Calculated properties

[r2SCAN+rVV10] MoN(101̄0) (P6₃/mmc), 9.9 Å thick layer (remark: doubtful: it includes the strain energy of another functional's geometry): γ_surf = 2.49 J m-2